According to HSE06, neutral interstitial Al in TiNiSi-type YPdAl (24-site supercell) has a DOS within ~0.4 eV of EF of 0.417 states/eV per atom.
According to PBEsol, Si55PC8 (Cm) has a DOS within ~0.4 eV of EF of 0.132 states/eV per atom.
At the MS1 level, the neutral Pd vacancy (site 3 of 4) in Sc2HfPd9 (P4/mmm, No. 123) (24-site supercell) shows a DOS within ~0.4 eV of EF of 0.510 states/eV per atom.
According to WC, a neutral Y-on-Al antisite (site 2 of 3) in CaY2Al9 (R-3m, No. 166) (48-site supercell) has a DOS within ~0.4 eV of EF of 0.467 states/eV per atom.